1. strontium titanium oxide SrTiO3 in R-3, no. 148, (10-11)-oriented surface, slab thickness = 17.8 Å: PET-OMat-S (machine-learned potential) surface energy σ 0.58 J/m^2
2. ScBi4SbTe9 in Cm, sheet, 2 layers: r2SCAN+D3(BJ) (remark: doubtful) ionization energy 5.53 eV
3. indium gallium aluminum antimonide In3Ga2AlSb6 in P-4m2, no. 115, Sn substitutional on In (site 2 of 2), 1 out of 6: HSE06 hybrid DFT theoretical maximum bandgap in the neighbourhood of the Fermi energy 0.318 eV, theoretical E_LUMO − E_HOMO 0.000 eV
4. InBi intermetallic in P4/nmm, no. 129, Re substitutional on In, 1 out of 16: HSE06 hybrid DFT (remark: doubtful: it relaxed to a cell whose proportions differ from the given one's by over 8%) D(E) averaged from about 0.4 eV below to about 0.4 eV above E_F 0.314 states/eV per atom
5. potassium copper oxide K3Cu2O4 in Cmcm, no. 63: HSE06 hybrid DFT theoretical E_LUMO − E_HOMO 1.826 eV, largest local spin magnetic moment μ_spin 0.680 μB
6. ordered Sn0.1Ge0.2Si0.7 in Imm2, no. 44, neutral Si on the Sn site, cell size N_atoms = 50: r2SCAN meta-GGA average displacement of first-nearest-neighbor atoms away from the defect site -0.176 Å, maximum atomic displacement in the host lattice 0.177 Å
7. AuCu2NiSn2 intermetallic in C2/m, no. 12, (100)-oriented surface, slab thickness = 6.5 Å: r2SCAN meta-GGA (remark: doubtful) D(E) averaged from about 0.2 eV below to about 0.2 eV above E_F 0.599 states/eV per atom
8. cadmium tin zinc telluride CdSnZn2Te4 in I-4, no. 82: PET-OMat-S (machine-learned potential) (remark: doubtful: the cell is unstable against strain in DFT) elastic stiffness coefficient c44 8.79 GPa, Poisson's ratio (Voigt–Reuss–Hill average) 0.405, polycrystalline longitudinal elastic wave velocity v_l 2.904 km s⁻¹, transverse elastic wave velocity in the polycrystal 1.162 km s⁻¹, Debye temperature Θ_D from the average sound velocity 119.7 K